DFT results

formula  space group  case  functional  remark  substitution energy E_sub [eV]
HgZnSe2  P-4m2, #115  Al_Zn, site fraction 1/8  BEEF-vdW  -  0.0
orthorhombic SiSe2  Ibam  Mn substituting for Si, 1 in 12  BEEF-vdW  doubtful: it relaxed to a cell whose proportions differ from the given one's by over 8%  0.8
MgSiO3 post-perovskite  Cmcm  Be substituting for Mg, 1 in 6  DFT-PBEsol  -  1.0
Zr2Sn2S5Se3  P3m1  P substituting for S (site 4 of 5), 1 in 20  r2SCAN+D3(BJ)  -  2.9
MnSe  Pmm2  Ga substituting for Mn (7-fold site), 1 in 12  DFT-PBEsol  -  0.5
In2GaAl3P6  P3m1, #156  Hf_In (site 1 of 2), site fraction 1/6  DFT-PBEsol  -  0.1
antiperovskite Rb3AuO  -  Cl_O, site fraction 1/7  DFT-HSE06  -  -1.3
Ir3Rh2  I4/mmm, #139  Cu_Rh, site fraction 1/10  vdW-DF-C09  doubtful: it includes the strain energy of another functional's geometry  0.6
BaPtGe3  I4mm  Fe substituting for Pt, 1 in 5  DFT-PBEsol  -  1.7
tetragonal YNbO4  I4_1/a, #88  Sb_Y, site fraction 1/8  DFT-HSE06  doubtful: the cell's symmetry or starting geometry may have kept it from a lower structure  7.9
Y5Ge3  P6_3/mcm, #193  Pd_Ge, site fraction 1/12  DFT-r2SCAN  -  1.1
CaNiSi2  C2/c  As substituting for Si (4-fold site), 1 in 16  vdW-DF2  doubtful: it includes the strain energy of another functional's geometry  0.1